Computed values

Within DFT-PBEsol, the (1 0 0) surface of CaN2 [I4/mmm, tetragonal] (7.2-Å-thick slab) is found to have a density of states within about 0.2 eV of the Fermi energy of 0.476 states/eV per atom.
A (100) film of TiNbO4 (about 10 Å thick ({110} on the underlying tetragonal axes), with Se for the outermost O) was studied in PBEsol+U, where its density of states within about 0.2 eV of the Fermi energy equals 0.323 states/eV per atom, its spin polarization near the Fermi level equals -2.89 % and its max. atomic spin moment m_s equals 0.919 μB.
Mn2Fe3 [Immm, orthorhombic] was studied in DFT-PBE (remark: doubtful), where its density of states within about 0.2 eV of the Fermi energy equals 1.198 states/eV per atom, its spin polarization near the Fermi level equals -9.57 % and its max. atomic spin moment m_s equals 1.713 μB.
Within optB88-vdW, RhNiAl2 [P4/mmm, tetragonal] is found to have a density of states within about 0.2 eV of the Fermi energy of 0.409 states/eV per atom and a Fermi-surface average of v_F of 4.933 10⁵ m/s.
Within WC, the (0 0 1) surface of rock-salt YBi (18.7-Å-thick slab) is found to have a density of states within about 0.2 eV of the Fermi energy of 0.132 states/eV per atom.
Within DFT-r2SCAN, a freestanding sheet of 2H-TaS2 [P63/mmc, hexagonal] (1 monolayer) is found to have a density of states within about 0.2 eV of the Fermi energy of 0.724 states/eV per atom.
Within DFT-PBEsol, the (1 0 0) surface of Ni3Sn [Pmmn, orthorhombic] (4.2-Å-thick slab) is found to have a density of states within about 0.2 eV of the Fermi energy of 1.477 states/eV per atom.
Within DFT-PBEsol, the (0 1 0) surface of TiPdSi2 [Pmc21, orthorhombic] (14.3-Å-thick slab) is found to have a density of states within about 0.2 eV of the Fermi energy of 0.582 states/eV per atom.